First-principles data

We ran HSE06 on nitrogen vacancy near the SiO₂/GaN(11̄00) interface (6.2 Å into the GaN from interface 1, total charge +2, reaction: H in the N vacancy → the vacancy + H on a nearby anion) (remark: one path at one site in one model; a higher saddle may be missing; not checked against measurements) and found that its Ea (forward) is 2.24 eV and its barrier height for the reverse reaction is 1.07 eV.
We ran RPBE on an O vacancy near the interface of SiO2 on Si(001) (model 2) (1.4 Å into the Si from interface 1, total charge 0, reaction: Si-Si + H2S → Si-SH + H-Si) (remark: one path at one site in one model; may include a change elsewhere in the stack; not checked against measurements) and found that its Ea (forward) is 1.04 eV, its barrier height for the reverse reaction is 1.55 eV and its reaction energy is -0.51 eV.
We ran r2SCAN+rVV10 on a regular Hf-O bond near the interface of HfO2/nitrided SiO2 on Si(001) (1.1 Å into the amorphous SiO2 from interface 2, the first interface of SiO2 with HfO2, total charge 0, reaction: Hf-O + HF → Hf-F + H-O) (remark: one path at one site in one model; may include a change elsewhere in the stack; not checked against measurements) and found that its Ea (forward) is 1.67 eV.
When a Ge dangling bond (backed by two Si and one Ge) near the interface of SiO2 on relaxed Si0.75Ge0.25(001) (1.4 Å into the Si0.75Ge0.25 from interface 1, total charge 0, reaction: Ge• + HF → Ge-F + H) is calculated with r2SCAN (remark: one path at one site in one model; the released atom ends up bonded, not free; not checked against measurements), the Ea (forward) is 1.66 eV, the barrier height for the reverse reaction is 1.12 eV and the reaction energy is 0.54 eV.
When a regular O atom near the interface of nitrided SiO2 on the polar faces of 4H-SiC (0.6 Å into the amorphous SiO2 from interface 2, the C face, (000-1), of 4H-SiC against nitrided SiO2, total charge +1, reaction: H in a bond of the channel → H on the interface's O) is calculated with HSE06 (remark: one path at one site in one model; not checked against measurements), the Ea (forward) is 1.34 eV, the barrier height for the reverse reaction is 2.33 eV and the reaction energy is -0.99 eV.
We ran HSE06 on the •Ge≡O3 defect near the GeO₂/Ge(001) interface (3.7 Å into the amorphous GeO2 from interface 2, total charge 0, reaction: Ge-Cl + H2O → Ge-OH + HCl) (remark: one path at one site in one model; not checked against measurements) and found that its Ea (forward) is 0.66 eV, its barrier height for the reverse reaction is 1.08 eV and its reaction energy is -0.42 eV.
We ran HISS on a near-interface N dangling bond back-bonded to two Si for Si₃N₄ on Si(001) (3.0 Å into the amorphous Si3N4 from interface 1, total charge 0, reaction: N-H → bare N + H on a nearby anion) (remark: one path at one site in one model; not checked against measurements) and found that its Ea (forward) is 2.15 eV, its barrier height for the reverse reaction is 1.21 eV and its reaction energy is 0.94 eV.
When a regular Ga-O bond near the interface of HfO2 on GaN(0001) (0.0 Å into the GaN from interface 1, the Ga face, (0001), of GaN against HfO2, total charge 0, reaction: among the atoms of Ga-O + H2, a step that breaks O-Hf, O-Hf, Hf-O, Hf-O, Hf-H, Hf-O, O-Hf and H-H and forms O-H, O-Hf, Hf-O, O-Hf, Hf-O, Hf-O, Hf-H and Hf-O) is calculated with HISS (remark: one path at one site in one model; a more direct path may be much lower; may include a change elsewhere in the stack; the top is that of the reactants' approach, before the bond breaks; not checked against measurements), the Ea (forward) is 0.08 eV and the barrier height for the reverse reaction is 0.26 eV.
When oxygen vacancy near the Al₂SiO₅/GaN(0001) interface (0.8 Å into the amorphous Al2SiO5 from interface 1, the Ga face, (0001), of GaN against Al2SiO5, total charge 0, reaction: the O vacancy + H2 → 2 H on its cations) is calculated with HISS (remark: one path at one site in one model; the reactants have a lower arrangement; not checked against measurements), the Ea (forward) is 0.39 eV and the reaction energy is -0.90 eV.
We ran r2SCAN on an In-centred dangling bond with As₂O₂ back-bonding near the In-terminated InAs(001)/Al₂O₃ interface (1.0 Å into the InAs from interface 1, the upper cation-terminated (001) face of InAs against Al2O3, total charge +1, reaction: In-H + H in a bond of the channel → bare In + H2) (remark: one path at one site in one model; the bonds that change differ from those named; may include a change elsewhere in the stack; not checked against measurements) and found that its Ea (forward) is 0.58 eV, its barrier height for the reverse reaction is 1.60 eV and its reaction energy is -1.01 eV.
When an O vacancy near the HfO₂/SiO₂/Si₀.₅Ge₀.₅(001) interface (Si₀.₅Ge₀.₅ strained to Si) (0.3 Å into the Si0.5Ge0.5 from interface 1, the upper (001) face of Si0.5Ge0.5 against SiO2, total charge +1, reaction: Si-H-Si → Si-Si + H on a nearby anion) is calculated with r2SCAN (remark: one path at one site in one model; not checked against measurements), the Ea (forward) is 2.21 eV.
We ran HSE06 on a normal Si-O bond at the orthorhombic Hf₀.₅Zr₀.₅O₂(100)/amorphous SiO₂ interface (0.6 Å into the amorphous SiO2 from interface 1, total charge 0, reaction: Si-O + HCl → Si-Cl + H-O) (remark: one path at one site in one model; not checked against measurements) and found that its Ea (forward) is 3.04 eV, its barrier height for the reverse reaction is 2.05 eV and its reaction energy is 0.99 eV.